Simulation summary

## SiIOH* → OH* + SiI* on Si-terminated Mo3Si(110)
harmonic transition-state theory on RPBE//rev-vdW-DF2 results
lg(k_fwd/s⁻¹) at 200 °C: 7.7
lg(k_fwd/s⁻¹) at 300 °C: 8.5
lg(k_fwd/s⁻¹) at 400 °C: 9.0
log10 of the site-normalized backward rate constant in s⁻¹ at unit coverages, 300 °C: 9.1

## the reaction TiI* + H* → Ti* + HI* on Al-terminated Al3Ti(110)
harmonic transition-state theory on optB88-vdW//rev-vdW-DF2 results
remark: the same calculation in rev-vdW-DF2 missed its lab check on barriers; a lower minimum lies just before the saddle
lg(kf/s⁻¹) at 200 °C, site-normalised, unit coverages: -9.9
lg(kf/s⁻¹) at 300 °C, site-normalised, unit coverages: -5.8
lg(kf/s⁻¹) at 400 °C, site-normalised, unit coverages: -3.0

## the reaction AlH3Cl* → AlH2Cl* + H* on Al/Ni-terminated NiAl(110)
harmonic transition-state theory on RPBE//rev-vdW-DF2 results
lg(k_fwd/s⁻¹) at 200 °C: 12.7
lg(k_fwd/s⁻¹) at 300 °C: 12.8
lg(k_fwd/s⁻¹) at 400 °C: 12.8
log10 of the site-normalized backward rate constant in s⁻¹ at unit coverages, 300 °C: 11.7

## the reaction CH3N(C)CH3* → CH3N(C)CH2* + H* on Rh(111)
harmonic transition-state theory on RPBE//rev-vdW-DF2 results
lg(k_fwd/s⁻¹) at 200 °C: -0.9
lg(k_fwd/s⁻¹) at 300 °C: 1.4
lg(k_fwd/s⁻¹) at 400 °C: 3.0
log10 of the site-normalized backward rate constant in s⁻¹ at unit coverages, 300 °C: 8.4

## reaction SiI* → I* + Si* on Si-terminated MnP-type RhSi(011) (axes b < a < c)
harmonic transition-state theory on rev-vdW-DF2 results
remark: this method missed its lab check on barriers
lg(k_fwd/s⁻¹) at 200 °C: 10.8
lg(k_fwd/s⁻¹) at 300 °C: 11.1
lg(k_fwd/s⁻¹) at 400 °C: 11.2
log10 of the site-normalized backward rate constant in s⁻¹ at unit coverages, 300 °C: 7.9

## the reaction N(CH3)2* → CH3NCH2* + H* on Al-terminated θ-CuAl2(001)
harmonic transition-state theory on optB88-vdW//rev-vdW-DF2 results
remark: the same calculation in rev-vdW-DF2 missed its lab check on barriers; the barrier may be too low, as DFT didn't follow the whole path
lg(k_fwd/s⁻¹) at 200 °C: 4.7
lg(k_fwd/s⁻¹) at 300 °C: 6.2
lg(k_fwd/s⁻¹) at 400 °C: 7.3
log10 of the site-normalized backward rate constant in s⁻¹ at unit coverages, 300 °C: 3.0

## dissociation of adsorbed SiClCH3 into SiCH3* and Cl* on Si-terminated t-MoSi2(112) (tetragonal)
harmonic transition-state theory on RPBE//rev-vdW-DF2 results
lg(k_fwd/s⁻¹) at 200 °C: 9.1
lg(k_fwd/s⁻¹) at 300 °C: 9.7
lg(k_fwd/s⁻¹) at 400 °C: 10.1

## CCCHCHO* + O* → CCCHCO* + OH* step on the (111) surface of Cu
harmonic transition-state theory on optB88-vdW//rev-vdW-DF2 results
remark: the same calculation in rev-vdW-DF2 missed its lab check on barriers
lg(kf/s⁻¹) at 200 °C, site-normalised, unit coverages: -2.0
lg(kf/s⁻¹) at 300 °C, site-normalised, unit coverages: 0.6
lg(kf/s⁻¹) at 400 °C, site-normalised, unit coverages: 2.4
log10 of the site-normalized backward rate constant in s⁻¹ at unit coverages, 300 °C: 3.1